* pristine C54 TiSi2(001), N atom (bonded to 3 F, and to Ti of the surface) of intact adsorbed NF3, at a coverage of 0.64/nm²: r²SCAN+rVV10 (remark: the thin slab distorts; the surface is metastable, as it has a lower form; at best metastable, as a reacted form is lower) shortest N-F bond distance 1.37 angstrom, longest N-F bond distance 1.40 angstrom, adsorbate–surface N–Ti bond length 2.37 angstrom, z − z(top heavy atom of the adsorbate-free surface) 2.4 angstrom